GaSF, Ge substitutional on Ga (Ge$_{\mathrm{Ga}}$) in a sheet, on 1 of 12 sublattice sites by HISS -> ionization energy 7.33 eV
ordered Hg$_{0.5}$Zn$_{0.5}$O (R$\bar{3}$m, no. 166), (10$\bar{1}$0) slab, 5.5 Å thick film by DFT-r2SCAN -> ionization energy 5.20 eV
VO$_{2}$ (Cmcm, no. 63), (010) slab, 10.4 Å thick film by HSEsol (remark: doubtful: this k-mesh is coarse for a metal) -> ionization energy 3.76 eV
Hf$_{3}$N$_{4}$ (C2/m, no. 12), (001) slab, 10.8 Å thick film by DFT-HSE06 -> ionization energy 5.87 eV
CoTeMoO$_{6}$ (P2$_{1}$2$_{1}$2, no. 18), 2D sheet, 2L by r2SCAN+rVV10 (remark: not the ground state) -> ionization energy 6.50 eV
CaZnPH (P6$_{3}$mc, no. 186), (11$\bar{2}$0) slab, 6.0 Å thick film by r2SCAN+rVV10 -> ionization energy 4.42 eV
Ga$_{2}$Al$_{3}$As$_{4}$Sb (Imm2, no. 44), (010) slab, 4.1 Å thick film by DFT-PBEsol -> ionization energy 4.97 eV
LiCdInSe$_{3}$ (Cm, no. 8), (010) slab, 6.3 Å thick film by DFT-PBEsol -> ionization energy 5.73 eV
Rb$_{2}$PdH$_{4}$ (P4$_{2}$/mnm, no. 136), (100) slab, 5.8 Å thick film by AM05 -> ionization energy 4.11 eV
Cs$_{2}$SnCl$_{2}$I$_{2}$ (I4/mmm, no. 139), (100) slab, 11.1 Å thick film by DFT-HSE06 -> ionization energy 5.45 eV
Sr$_{2}$SbBr (I4$_{1}$/amd, no. 141), (101) slab, 5.8 Å thick film by DFT-PBEsol -> ionization energy 3.13 eV
PbCd$_{3}$Se$_{2}$Te$_{2}$ (Amm2, no. 38), (010) slab, 5.0 Å thick film by MS-PBEl -> ionization energy 5.07 eV
CsNaCd2Sb2 (P-3m1), (11-20) surface, 4.8 Å film by DFT (LDA) -> ionization energy 3.82 eV
Mg2AgGaSe4 (I-42m), (100) surface, 14.9 Å film by HISS -> ionization energy 6.83 eV
As$_{2}$Te$_{3}$, 2D sheet by DFT-HSE06 -> ionization energy 5.17 eV
Cu$_{2}$ZnSiS$_{3}$Se (Cm, no. 8), (010) slab, 7.4 Å thick film by r2SCAN+D3(BJ) -> ionization energy 5.76 eV